Crystal	System	Theory	Remark	Energy (enthalpy) relative to AbBcA BaCcB stacking [meV per unit cell]	Interlayer distance between facing atomic planes [angstrom]
bilayer of α-In2Se3 (fourfold side up) on α-In2Se3 (fourfold side down) in AbBcA AcBbA stacking	compressed along the stacking direction at 2 GPa, stacking written bottom first, anions in caps	r2SCAN+rVV10	not checked against measurements; a layer's own planes slip at some shifts, so it may keep its form only by symmetry	237.30	3.542